Simulation summary

| crystal | case | theory | remark | C_Q(¹⁷O) [MHz] | EFG asymmetry parameter η |
|---|---|---|---|---|---|
| amorphous InGaZnO4 cooled from the melt at 270 K/ps | O atom (bonded to 2 In and 2 Ga; 3.58 Å from the defect) at interstitial H (charge +1; as a hydroxyl; nearest metals Zn at 2.3 Å, In at 2.6 Å, Ga at 2.6 Å, Zn at 2.7 Å and In at 3.0 Å) | r2SCAN meta-GGA | such values missed their lab check; a learned potential made the glass | 4.48 | 0.51 |